{"compound": "low (α) cristobalite SiO2(101) with 4.9 Si-H per nm²", "system": "surface Si atom (bonded to 3 O, and to O of the adsorbate; 0.1 Å below the adsorbate-free surface's top heavy atom) beside reacted O2 (turned into HO2 (with H from the slab, on Si)), areal coverage of 0.61 per square nanometer", "method": "r2SCAN+rVV10", "remark": "other products may be lower", "minimum bond distance r_min(Si–O) [Å]": 1.61, "maximum bond distance r_max(Si–O) [Å]": 1.62, "r(Si_surf–O_ads) [Å]": 1.65}